DFT results

r²SCAN run on double perovskite Pb₂MgTeO₆ in #225 finished: electronic permittivity by r2SCAN = 5.11
r²SCAN run on Ba₄ZrO₆ in #167 finished: electronic permittivity by r2SCAN = 4.06
r²SCAN run on tetragonal calcium titanate in #140 finished: electronic permittivity by r2SCAN = 5.63 [experimental value: CaTiO3 (Pnma): electronic permittivity = 6 (300 K)]
r²SCAN run on SrCa3O4 in Pm-3m finished: electronic permittivity by r2SCAN = 3.53
r²SCAN run on LaGeSe₃ in #14 finished: electronic permittivity by r2SCAN = 7.76
r²SCAN run on Cu₇AgP₁₆ in #1 finished: electronic permittivity by r2SCAN = 14.35
r²SCAN run on Mg₄TiN₄ in #63 finished: electronic permittivity by r2SCAN = 5.21
r²SCAN run on In₇SbSi₈O₂₈ in #5 finished: electronic permittivity by r2SCAN = 3.37
r²SCAN run on Rh₂UO₆ in #136 finished: electronic permittivity by r2SCAN = 10.30
r²SCAN run on potassium aluminate in #122 finished: electronic permittivity by r2SCAN = 2.59
r²SCAN run on K₈Pb₃HgCl₁₆ in #12 finished: electronic permittivity by r2SCAN = 2.90
r²SCAN run on CaAg2S2 in P-3m1 finished: electronic permittivity by r2SCAN = 6.46
r²SCAN run on CuCd₂AlS₄ in #121 finished: electronic permittivity by r2SCAN = 5.75
r²SCAN run on Y₃IrO₆ in #148 finished: electronic permittivity by r2SCAN = 4.55
r²SCAN run on AgMg2GaTe4 in I-42m finished: electronic permittivity by r2SCAN = 6.75
r²SCAN run on calcite-type scandium borate finished: electronic permittivity by r2SCAN = 3.63
r²SCAN run on Cs₃AgTe₂ in #167 finished: electronic permittivity by r2SCAN = 3.63
r²SCAN run on SrAg₂SiSe₄ in #23 finished: electronic permittivity by r2SCAN = 6.83
r²SCAN run on Mg2SnSe4 in Pnma finished: electronic permittivity by r2SCAN = 6.18
r²SCAN run on Sr₄CaO₅ in #166 finished: electronic permittivity by r2SCAN = 3.53
r²SCAN run on BaCu2S2 in I4/mmm finished: electronic permittivity by r2SCAN = 8.40
r²SCAN run on RbPt₂S₃ in #166 finished: electronic permittivity by r2SCAN = 7.15
r²SCAN run on CuCd₂GaS₄ in #82 finished: electronic permittivity by r2SCAN = 6.58
r²SCAN run on BeGeN₂ in #33 finished: electronic permittivity by r2SCAN = 4.92
r²SCAN run on NaDySe2 in R-3m finished: electronic permittivity by r2SCAN = 5.49
r²SCAN run on Al₄TiO₈ in #12 finished: electronic permittivity by r2SCAN = 3.48
r²SCAN run on Aurivillius-phase lead bismuth niobate in #36 finished: electronic permittivity by r2SCAN = 5.83
r²SCAN run on In₄(P₂S₆)₃ in #14 finished: electronic permittivity by r2SCAN = 5.83
r²SCAN run on SrSbF5 in Pbcm finished: electronic permittivity by r2SCAN = 2.53
r²SCAN run on Zn4Se3S in R3m finished: electronic permittivity by r2SCAN = 6.16
r²SCAN run on hexagonal perovskite Ba₃MgSb₂O₉ finished: electronic permittivity by r2SCAN = 3.69
r²SCAN run on HgGe₂O₅ in #2 finished: electronic permittivity by r2SCAN = 4.29